Computed values

According to PBE, Si3CO8 (C2) (remark: doubtful: it includes the strain energy of another functional's geometry) has an enthalpy of mixing ΔH_mix from the P41212 end members SiO2 and CO2 of 37.60 meV per atom.